{"compound": "CaTaGe", "space_group": "P4/nmm", "method": "r²SCAN", "density of states at the Fermi level with spin-orbit coupling [per eV per atom]": 0.48}
{"compound": "Hf6RuTe2", "space_group": "P-62m", "method": "r²SCAN", "density of states at the Fermi level with spin-orbit coupling [per eV per atom]": 0.51}